Crystal, Space group, Case, Functional, Remark, Surface energy [J/m²]
Pt4CuSn, C2/m, "(100) surface, 6.6 Å film", BEEF-vdW, doubtful: it includes the strain energy of another functional's geometry, 1.3
orthorhombic Sc5Bi, No. 65, "(010) slab, t_film = 20.9 Å", WC, doubtful: it includes the strain energy of another functional's geometry, 1.6